DFT results

Compound; System; Theory; Remark; IIR per cell (E ⊥ surface) [km/mol]
α-cristobalite SiO₂(101) slab bearing 4.9 single silanols (≡Si-OH) per square nanometer of surface; "band of the rock of CH3 bonded to N (the highest in wavenumber of 3 such; 3 modes per cell) at the reacting site after the step O-SiMe3* + Sn(NMe2)4 → O-Sn(NMe2)3* + SiMe3(NMe2) (earlier: SiMe3(NMe2) binds at O-H and loses NMe2 as HNMe2), A_cell = 1.6 nm²"; r2SCAN+rVV10; "not checked against measurements; the product may have lower forms"; 5.6